Computed values

compound; symmetry; theory; result
Ni₂RuCo₇; P3m1, trigonal; PBEsol; magnetic moment 1.19 μB per atom
C₈H₄N₂S₂; P2₁/c, monoclinic; LDA; hole mass (harmonic mean over directions) 3.063 m_e